At the WC level, Pd$_{11}$PtAl$_4$ (Amm2, orthorhombic) (remark: doubtful: it includes the strain energy of another functional's geometry) shows an E$_{mix}$ (ref. Pt$_3$Al and Pd$_3$Al, both P4/mbm) of -3.014 meV atom⁻¹.